{"formula": "CrCoF6", "sg": "R-3", "xc": "DFT (LDA)", "DOS within ~0.2 eV of EF [states/eV per atom]": 0.807, "degree of spin polarisation around EF [%]": -100, "largest local spin magnetic moment μ_spin [Bohr magnetons]": 2.828}
{"formula": "SbO₂", "sg": "I4₁/amd, tetragonal", "xc": "DFT-PBEsol", "DOS within ~0.2 eV of EF [states/eV per atom]": 0.237}